According to r2SCAN+rVV10, BaCu (R3̄m) has a barrier to sliding of 0.82 meV/Å² and a barrier to sliding, at the harder gap if there are two of 0.82 meV/Å².
According to optB88-vdW, BSe (R3m) has a barrier to sliding of 0.95 meV/Å² and a barrier to sliding, at the harder gap if there are two of 0.95 meV/Å².
According to r2SCAN+D4, TiTeS (P3m1) has a barrier to sliding of 0.79 meV/Å² and a barrier to sliding, at the harder gap if there are two of 0.98 meV/Å².
At the r2SCAN+D4 level, TiTeSe (P3m1) shows a barrier to sliding of 0.78 meV/Å² and a barrier to sliding, at the harder gap if there are two of 1.10 meV/Å².
At the r2SCAN+rVV10 level, AgBiI₄ (P2/m) shows a barrier to sliding of 1.41 meV/Å².
According to r2SCAN+rVV10, 1T-GeS₂ (P3̄m1) has a barrier to sliding of 1.91 meV/Å² and a barrier to sliding, at the harder gap if there are two of 1.91 meV/Å².